According to HSE06 hybrid DFT, CaC2N2Se2 [C2/c] (+3.6% uniaxial strain along [010]) has a lattice parameter along the a axis of 10.13 Å, a unit-cell edge length b of 6.781 Å, a unit cell dimension c of 7.929 Å, a mass density of 3.050 g cm⁻³, an average distance from each atom to its closest neighbor of 1.544 Å and a shortest center-to-vertex distance in the N coordination polyhedron of 1.171 Å.
According to DFT-LDA, ScAg3As2O8 [C2/m] (+3% uniaxial strain along [010]) has a theoretical E_gap of 0.91 eV.
According to r²SCAN+SOC, LaYAg2 [Fm-3m] has a density of states N(E) averaged over approximately EF ± 0.2 eV of 0.684 states/eV per atom and a mean Fermi speed of 4.018 10⁵ m/s.
At the r2SCAN meta-GGA level, CaSc2Pd3 [P4/mmm] (on the lattice of CaSc2Ni3) shows an average distance from each atom to its closest neighbor of 2.749 Å and an average first-shell bond length around the Pd site of 2.950 Å.
According to BEEF-vdW, AgNi5 [Pmmm] has a formation energy per atom of 0.13 eV per atom.
According to rVV10, Zr6SeS3 [Amm2] has a Voigt–Reuss–Hill shear modulus of 53.41 GPa, a polycrystalline Young's modulus (Hill) of 131.6 GPa, a frequency of the highest optical mode at Γ in the computed cell of 299.0 cm-1, an enthalpy of mixing ΔH_mix from the I4/mmm end members Zr3Se2 and Zr3S2 of 11.62 meV per atom, a Poisson's ratio from the Hill-averaged bulk and shear moduli of 0.232 and a polycrystalline longitudinal elastic wave velocity vl of 5.125 km/s.
At the r²SCAN+rVV10 level, TaNiSi [F-43m] (+2% biaxial strain in the (001) plane) shows a resistivity–mean free path product in the basal plane of 9.627 10⁻¹⁶ Ω m², a ρ × λ parallel to the c axis of 9.578 10⁻¹⁶ Ω m², an energy relative to the unstrained structure of 10.90 meV per atom and an average of the two in-plane principal stresses (tension taken as positive) of 5.819 GPa.
According to DFT (PBEsol), Cs3ZnF6 [P-1] has a volume per atom of 20.2 Å^3/atom.
At the HSE06 hybrid DFT level, Zn2Sb [P63/mmc] (on the lattice of Au2Sb) shows a theoretical E_gap of 0.00 eV.
According to LAK, Ta2W3Ru4 [P-3m1] (remark: doubtful) has a density of states N(E) averaged over approximately EF ± 0.2 eV of 0.957 states/eV per atom.
At the MACE-MPA-0 (machine-learned potential) level, PdAgO2 [Pmmm] shows a frequency of the lowest Γ-point optical mode (negative values denote imaginary frequencies) of 101.0 cm-1.
According to DFT-LDA, W3TaSe4Te4 [Pmm2] has a density of states N(E) averaged over approximately EF ± 0.4 eV of 0.297 states/eV per atom.